Calculated properties

ordered Ba$_{1.5}$Sr$_{1.5}$Mg(010) surface (Immm), 8.9 Å thick film; r2SCAN+SOC; N(E) within ~0.2 eV of E$_{F}$: 1.275 states/eV per atom